Simulation summary

According to PBEsol+D3(BJ), SrGa2 (space group P6/mmm) (+4.5% uniaxial strain along [1-100]) has a density of states N(E) averaged over approximately E<sub>F</sub> ± 0.2 eV of 0.575 states/eV per atom, an avg. Fermi velocity v<sub>F</sub> of 4.661 10⁵ m/s and a σ (uniaxial, tension positive) of 4.454 GPa.
According to HSE06, molybdenum diarsenide (MoAs<sub>2</sub>) (space group C2/m) (+1% isotropic strain within the (010) plane) has a density of states N(E) averaged over approximately E<sub>F</sub> ± 0.2 eV of 0.185 states/eV per atom.
At the BLYP level, AgCu<sub>7</sub> (space group P-6m2) shows a density of states N(E) averaged over approximately E<sub>F</sub> ± 0.2 eV of 0.325 states/eV per atom.
According to GGA-PBEsol, CsSbV (space group P4/nmm) has a density of states N(E) averaged over approximately E<sub>F</sub> ± 0.2 eV of 1.122 states/eV per atom and a maximum site-projected spin moment of 0.697 μB.
According to GGA-PBEsol, Cd<sub>4</sub>Fe<sub>5</sub>Mn (space group P4/mmm) (remark: doubtful) has a density of states N(E) averaged over approximately E<sub>F</sub> ± 0.2 eV of 0.935 states/eV per atom, a MAE (positive for easy axis) of -0.025 meV/atom, a K<sub>MCA</sub> (> 0 for an easy axis) of -0.277 MJ/m³, a Hill-averaged shear modulus G<sub>H</sub> of 64.71 GPa, a VRH Young's modulus of 167.7 GPa and a single-crystal elastic constant C11 of 292.0 GPa.
According to HSE06, KNp<sub>2</sub>Te<sub>6</sub> (space group Immm) (+3% isotropic strain within the (001) plane) has a density of states N(E) averaged over approximately E<sub>F</sub> ± 0.2 eV of 0.299 states/eV per atom.
At the LDA level, Ce<sub>2</sub>Cl<sub>5</sub>N<sub>2</sub> (space group Cmmm) (under 4 GPa) (remark: doubtful) shows a density of states N(E) averaged over approximately E<sub>F</sub> ± 0.2 eV of 0.883 states/eV per atom.
According to WC, RuCoAl2 (space group P4/mmm) (on the lattice of FeCoAl2) has a density of states N(E) averaged over approximately E<sub>F</sub> ± 0.2 eV of 0.591 states/eV per atom, an avg. Fermi velocity v<sub>F</sub> of 4.234 10⁵ m/s and a maximum site-projected spin moment of 0.000 μB.
According to SOGGA, Al8Pb (space group I4/mmm) has a density of states N(E) averaged over approximately E<sub>F</sub> ± 0.2 eV of 0.413 states/eV per atom.
At the LDA level, Gd<sub>3</sub>OSn (space group Pm-3m) shows a density of states N(E) averaged over approximately E<sub>F</sub> ± 0.2 eV of 1.548 states/eV per atom, an electron spin polarization in an energy window around E<sub>F</sub> of -49.86 % and a maximum site-projected spin moment of 6.847 μB.
According to HSE06, Pt<sub>4</sub>RuTa (space group F-43m) (remark: doubtful) has a density of states N(E) averaged over approximately E<sub>F</sub> ± 0.2 eV of 0.400 states/eV per atom.
According to GGA-PBEsol, Co<sub>4</sub>Rh (space group I4/m) (under 4 GPa) has a density of states N(E) averaged over approximately E<sub>F</sub> ± 0.2 eV of 1.362 states/eV per atom, an electron spin polarization in an energy window around E<sub>F</sub> of -41.86 %, a maximum site-projected spin moment of 1.672 μB, a MAE (positive for easy axis) of -0.016 meV/atom, a K<sub>MCA</sub> (> 0 for an easy axis) of -0.233 MJ/m³ and an orbital moment of the most magnetic element of 0.072 μB.
At the HISS level, AuP<sub>2</sub>U (space group I4/mmm) shows a density of states N(E) averaged over approximately E<sub>F</sub> ± 0.2 eV of 0.203 states/eV per atom and an electron spin polarization in an energy window around E<sub>F</sub> of 9.06 %.
According to HSE06, Ca2MgHgP4 (space group I-4m2) has a density of states N(E) averaged over approximately E<sub>F</sub> ± 0.2 eV of 0.087 states/eV per atom.
According to r²SCAN, Mn2FeSn3 (space group Cmmm) has a density of states N(E) averaged over approximately E<sub>F</sub> ± 0.2 eV of 0.587 states/eV per atom, an electron spin polarization in an energy window around E<sub>F</sub> of -9.51 % and a maximum site-projected spin moment of 3.438 μB.
At the MS-PBEl level, SbSc<sub>5</sub> (space group Cmmm) (under 1 GPa) shows a density of states N(E) averaged over approximately E<sub>F</sub> ± 0.2 eV of 1.486 states/eV per atom.